PBEsol gives the point defect Hᵢ⁰ in CuAl2-type Zr₂Fe (zirconium-rich, 24 atoms/cell) a formation energy of -0.56 eV. LDA gives a neutral Ti vacancy in KLaTi2O6 [P4/mmm] (40-atom cell, from the pure elements) a formation energy of 15.83 eV. SevenNet-l3i5 (machine-learned potential) gives the point defect V_{Si}⁰ (site 5 of 7) in GeSi₇ [Pm] (germanium-rich, 32 atoms/cell) a formation energy of 2.33 eV. PBE predicts that a neutral Ge-on-Si antisite in Ba2GeSi [Amm2] (28-atom cell, from the pure elements) (remark: doubtful: it includes the strain energy of another functional's geometry) has a formation energy of -0.31 eV. PET-OMat-S+D3(BJ) (machine-learned potential) gives the point defect V_{Mo}⁰ (next to 2 S and 4 Se) in Mo₂SSe₃ [Imm2] (24-atom supercell, referenced to the pure elements) a formation energy of 5.41 eV. PBEsol predicts that a neutral Ga vacancy in a sheet of GaSe (32-atom cell, Se-rich) has a formation energy of 1.37 eV. TPSS gives a neutral O vacancy in monoclinic NaOH [P21/m] (24-atom cell, from the pure elements) (remark: doubtful: it includes the strain energy of another functional's geometry) a formation energy of 3.35 eV. PBE gives the point defect V_{Ti}⁰ in CaTiB₄C₄ [P4/m] (40-atom supercell, referenced to the pure elements) (remark: doubtful: it includes the strain energy of another functional's geometry) a formation energy of 3.26 eV. r2SCAN gives the point defect V_{Ni}⁰ (site 3 of 4) in RuNiSi [Pm] (24-atom supercell, referenced to the pure elements) (remark: doubtful: it includes the strain energy of another functional's geometry) a formation energy of 1.19 eV. PBEsol gives the point defect Ga_{Al}⁰ (site 1 of 2) in GaAl₄Sb₅ [Imm2] (30-atom supercell, referenced to the pure elements) a formation energy of -0.01 eV. PBE+D3(BJ) gives a neutral H interstitial in MgZnO2 [Amm2] (under -0.5% of biaxial strain in the (10-10) plane, 32-atom cell, from the pure elements) (remark: doubtful: it includes the strain energy of another functional's geometry) a formation energy of 2.02 eV. AM05 predicts that a neutral Nb vacancy (site 1 of 2) in K3TaNb2O9 [P4mm] (30-atom cell, from the pure elements) (remark: doubtful: it includes the strain energy of another functional's geometry) has a formation energy of 16.78 eV. PBE gives a neutral Hg-on-Pb antisite in Ti4HgPbC2 [P-6m2] (32-atom cell, from the pure elements) (remark: doubtful: it includes the strain energy of another functional's geometry) a formation energy of -0.46 eV. SevenNet-0 (machine-learned potential) predicts that the point defect V_{Ni}⁰ (site 5 of 5) in Mn₃Co₂Ni₇ [P2/m] (24-atom supercell, referenced to the pure elements) has a formation energy of 1.01 eV. LDA gives the point defect Sb_{Se}⁰ (site 2 of 4) in Bi₃Sb₃Se₄S₂ [P3m1] (36-atom supercell, referenced to the pure elements) (remark: doubtful: it includes the strain energy of another functional's geometry) a formation energy of 1.00 eV. MACE-MPA-0 (machine-learned potential) gives the point defect Ga_{P}⁰ in zinc-blende gallium(III) phosphide [F4̄3m] (gallium-rich, 32 atoms/cell) a formation energy of 0.64 eV.